First-principles data

Formula; Case; Functional; Work function φ [eV]
diniobium carbide; (101̄0) slab, ≈8 Å thick, Nb → Ta substitution at the outermost Nb sites; PBE; 3.69